{"compound": "Zr2Co2Al", "space_group": "Cmmm", "method": "DFT (r2SCAN)", "dNN(Co–Al) [Å]": 2.42, "dNN(Zr–Co) [Å]": 2.62}
{"compound": "BaNiSb2", "space_group": "Cmcm", "method": "r2SCAN+rVV10", "bandwidth of hyperbolic dispersion [eV]": 0.00, "average imaginary part of the interband relative permittivity (800–2500 nm)": 29}
{"compound": "Mg3Ga8Al3", "space_group": "Immm", "method": "DFT (r2SCAN)", "R(450 nm) [%]": 78, "R(550 nm) [%]": 78, "R(633 nm) [%]": 78, "R(650 nm) [%]": 77}
{"compound": "Ag6(PF6)F6", "space_group": "R-3", "method": "DFT (r2SCAN)", "total magnetic moment per atom [μ_B/atom]": 0.05}
{"compound": "Cs3Ag3Sb2", "space_group": "R-3m", "method": "r2SCAN with spin–orbit coupling", "r2SCAN-calculated gap including spin-orbit effects [eV]": 1.49}
{"compound": "Nb5AlAs2", "space_group": "I4/mcm", "method": "DFT (r2SCAN)", "Nb 4d orbital occupancy per atom": 4.4, "occupied Nb 4d band center relative to the Fermi level [eV]": -2.44, "Al 3p orbital occupancy per atom": 2.2, "occupied Al 3p band center relative to the Fermi level [eV]": -3.20, "As 4s orbital occupancy per atom": 1.4, "occupied As 4s band center relative to the Fermi level [eV]": -12.37}
{"compound": "GeTeSe", "space_group": "Pmm2", "method": "r2SCAN+rVV10", "imaginary part of the dielectric constant due to interband transitions at 0.5 eV": 4.5, "imaginary part of the dielectric constant due to interband transitions at 0.75 eV": 1.6, "imaginary part of the dielectric constant due to interband transitions at 1 eV": 1.4, "imaginary part of the dielectric constant due to interband transitions at 1.25 eV": 1.8, "imaginary part of the dielectric constant due to interband transitions at 1.5 eV": 2.4, "imaginary part of the dielectric constant due to interband transitions at 2 eV": 6.3}
{"compound": "CuMg2V2O8", "space_group": "P21/c", "method": "DFT (r2SCAN)", "electron DOS mass mde [m₀]": 3.6, "effective density of states in the conduction band at room temperature [cm⁻³]": 1.7e+20, "separation between the lowest conduction band and the next one of the same spin [eV]": 0.02, "E_CBM(opposite spin) − E_CBM [eV]": 1.51, "effective hole mass [m₀]": 5.1, "m*_DOS,h [m₀]": 5.5}
{"compound": "Bi2ZnO4", "space_group": "P42/mbc", "method": "DFT (r2SCAN)", "valence-band separation Ev1 − Ev2 [eV]": 0.00}
{"compound": "CsCeCl5", "space_group": "C2/c", "method": "r2SCAN+rVV10", "electron DOS mass mde [m₀]": 46, "effective density of states in the conduction band at room temperature [cm⁻³]": 7.8e+21, "energy of the next conduction band above the lowest one [eV]": 0.00, "effective hole mass [m₀]": 5.1, "m*_DOS,h [m₀]": 6.5, "Nv at room temperature [cm⁻³]": 4.1e+20}
{"compound": "Sr6ScRu2O12", "space_group": "C2/m", "system": "99Ru Mössbauer spectrum", "method": "DFT (r2SCAN)", "δIS (Ru, rel. to Ru metal) [mm/s]": -0.08, "eQV_zz(Ru) [mm/s]": 0.34, "Vzz at the Ru nucleus [×10²¹ V/m²]": 4.41, "ηQ(Ru)": 0.81}
{"compound": "TlPu2F7", "space_group": "Cmmm", "method": "hybrid DFT (HSE06)", "theoretical smallest direct band-gap energy Eg,dir [eV]": 3.25}
{"compound": "CuGa6", "space_group": "Cmcm", "method": "DFT (r2SCAN)", "R(450 nm) [%]": 82, "R(550 nm) [%]": 84, "R(633 nm) [%]": 83, "R(650 nm) [%]": 83}
{"compound": "Y5GeSe5", "space_group": "C2/m", "method": "r2SCAN+rVV10", "atomic volume [A^3/atom]": 26.0}
{"compound": "Y3Ir2Ge3", "space_group": "Cmcm", "method": "DFT (r2SCAN)", "theoretical band gap [eV]": 0.00}
{"compound": "TlCuHfSeS2", "space_group": "Cmcm", "method": "DFT (r2SCAN)", "Tl 6s orbital occupancy per atom": 1.9, "occupied Tl 6s band centre relative to the VBM [eV]": -5.19, "Tl 6p orbital occupancy per atom": 0.9, "Cu 3d orbital occupancy per atom": 9.7, "occupied Cu 3d band centre relative to the VBM [eV]": -2.61, "Hf 5d orbital occupancy per atom": 2.7}